AgIn₇V₇O₂₈(ClO₄) [P1, no. 1] by r²SCANh → theoretical bandgap energy 2.99 eV
NbWO₅ [C2/c, no. 15] by r²SCAN+U → mass density 6.91 g/cm³, ΔE vs. competing phases 32 meV per atom